Crystal & Symmetry & Case & Functional & Remark & Result \\
\hline
Ca2P3Zn2 & P-1, no. 2 & O replacing P (O_P) (next to 3 Ca and 4 Zn), substitution level 1/12 & PBEsol & doubtful & total spin magnetic moment of the cell 0.336 Bohr magnetons; maximum spin magnetic moment on a single atom 0.025 Bohr magnetons \\
MnAlSi & Pnma & neutral Si-on-Mn antisite, 24-atom cell & PBEsol & doubtful: the moment doesn't fit the electron count, so bands are partly filled on this k-mesh & total spin magnetic moment of the cell 2.251 Bohr magnetons; maximum spin magnetic moment on a single atom 0.695 Bohr magnetons \\
wurtzite magnesium telluride & - & Re replacing Mg (Re_Mg), substitution level 1/24 & LDA & - & total spin magnetic moment of the cell 5.004 Bohr magnetons; maximum spin magnetic moment on a single atom 3.363 Bohr magnetons \\
ReOCl4 & I4 & S substituting for O, 1 in 5 & TASK & - & total spin magnetic moment of the cell 5 Bohr magnetons; maximum spin magnetic moment on a single atom 1.002 Bohr magnetons \\
Cu2S2Se2SiZn & C2, no. 5 & Mn replacing Cu (Mn_Cu), substitution level 1/8 & r2SCAN & doubtful: the moment doesn't fit the electron count, so bands are partly filled on this k-mesh & total spin magnetic moment of the cell 4.11 Bohr magnetons; maximum spin magnetic moment on a single atom 3.780 Bohr magnetons \\
FeRbSe2 & C2/c, no. 15 & neutral vacant Fe site (Va_Fe), simulation box of 32 atoms & r2SCAN & - & total spin magnetic moment of the cell 2 Bohr magnetons; maximum spin magnetic moment on a single atom 3.435 Bohr magnetons \\
GeLa2MgO6 & R-3, no. 148 & Bi replacing Ge (Bi_Ge), substitution level 1/7 & r2SCAN+rVV10 & - & total spin magnetic moment of the cell 1 Bohr magnetons; maximum spin magnetic moment on a single atom 0.187 Bohr magnetons \\
CdMg2O7Zn4 & R3m, no. 160 & neutral vacant Zn site (Va_Zn) (site 1 of 4), simulation box of 42 atoms & rMS-RPBEl & - & total spin magnetic moment of the cell 2 Bohr magnetons; maximum spin magnetic moment on a single atom 0.373 Bohr magnetons \\
2H-indium monoarsenide & - & Si replacing As (Si_As), doped with 6.25% silicon & LDA & doubtful & total spin magnetic moment of the cell 0.000 Bohr magnetons; maximum spin magnetic moment on a single atom 0.000 Bohr magnetons \\
FrYPo2 & P63/mmc & neutral Po vacancy, 32-atom cell & mBEEF & doubtful & total spin magnetic moment of the cell 0.296 Bohr magnetons; maximum spin magnetic moment on a single atom 0.032 Bohr magnetons \\
B2 CoFe & - & Ru replacing Co (Ru_Co), substitution level 1/16 & PBEsol & doubtful & total spin magnetic moment of the cell 71.47 Bohr magnetons \\
TlHgInCl6 & P312 & neutral Li interstitial, 27-atom cell & HSE06 & doubtful & total spin magnetic moment of the cell 1 Bohr magnetons; maximum spin magnetic moment on a single atom 0.145 Bohr magnetons \\
Ga2Se5 & I4/m & Sn substituting for Ga, 1 in 8 & LDA & doubtful & total spin magnetic moment of the cell 0.006 Bohr magnetons; maximum spin magnetic moment on a single atom 0.001 Bohr magnetons \\
Mg3Nb6O11 & P-3m1, no. 164 & Zr replacing Nb (Zr_Nb), substitution level 1/12 & PBEsol & doubtful: the moment doesn't fit the electron count, so bands are partly filled on this k-mesh & total spin magnetic moment of the cell 0.875 Bohr magnetons; maximum spin magnetic moment on a single atom 0.083 Bohr magnetons \\
Al5GaN5P & R3, no. 146 & Ge replacing Al (Ge_Al) (site 1 of 3), substitution level 1/10 & PBEsol & doubtful & total spin magnetic moment of the cell 0.727 Bohr magnetons; maximum spin magnetic moment on a single atom 0.154 Bohr magnetons \\
chalcopyrite copper aluminium disulphide & I-42d, no. 122 & Cr replacing Cu (Cr_Cu), substitution level 1/10 & r2SCAN+rVV10 & - & total spin magnetic moment of the cell 5 Bohr magnetons; maximum spin magnetic moment on a single atom 3.883 Bohr magnetons \\
CoMoV2 & Fm-3m, no. 225 & Ti replacing vanadium (Ti_V), substitution level 1/16 & PBEsol & doubtful & total spin magnetic moment of the cell 5.782 Bohr magnetons \\
BaSr2S3 & P-3m1 & neutral Ba vacancy, 24-atom cell & DD-r2SCANH & doubtful & total spin magnetic moment of the cell 1.982 Bohr magnetons \\
S3SeVW & Imm2, no. 44 & As replacing S (As_S) (site 2 of 3), substitution level 1/12 & HSEsol & - & total spin magnetic moment of the cell 4.765 Bohr magnetons; maximum spin magnetic moment on a single atom 1.301 Bohr magnetons \\
As4Ca2MnPd3 & P-4m2, no. 115 & Zr replacing Ca (Zr_Ca), substitution level 1/8 & r2SCAN & doubtful & total spin magnetic moment of the cell 16.28 Bohr magnetons \\
FrLiMgTe2 & I-4m2, no. 119 & neutral vacant Li site (Va_Li), simulation box of 25 atoms & MS1 & - & total spin magnetic moment of the cell 0.998 Bohr magnetons; maximum spin magnetic moment on a single atom 0.097 Bohr magnetons \\
wurtsalt N2ZnZr & - & Si replacing N (Si_N) (6-fold site), substitution level 1/18 & r2SCAN & - & total spin magnetic moment of the cell 1 Bohr magnetons; maximum spin magnetic moment on a single atom 0.269 Bohr magnetons \\
Cu2MgSe4Si & Pmn21, no. 31 & Fe replacing Mg (Fe_Mg), substitution level 1/8 & M08-SO & - & total spin magnetic moment of the cell 4 Bohr magnetons; maximum spin magnetic moment on a single atom 3.674 Bohr magnetons \\
Br2ClIn & P1, no. 1 & Te replacing Cl (Te_Cl) (site 2 of 2), substitution level 1/8 & r2SCAN+D3(BJ) & - & total spin magnetic moment of the cell 1 Bohr magnetons; maximum spin magnetic moment on a single atom 0.602 Bohr magnetons \\